With DFT-LDA, we obtain for the (11-20) surface of In5PAs2Sb2 (R3m, no. 160) (6.7 Å thick) an ionization potential of 5.02 eV.

Calculations on the (11-20) surface of wurtzite ZnS (P63mc, no. 186) (7.6 Å thick) with DFT (PBEsol) yield an ionization potential of 6.21 eV. Experiment gives ZnS (phase not stated) an ionisation energy of 7.5 eV.